With r2SCAN, we obtain for CuInP2S6-structured CuInP2S6 in the monolayer limit (at +2% biaxial strain, in a form with the mobile ion in the middle plane, moved towards the phosphorus, on the polar form's lattice) (remark: not checked against measurements) an energy relative to the polar form of 329.19 meV per 10-atom cell.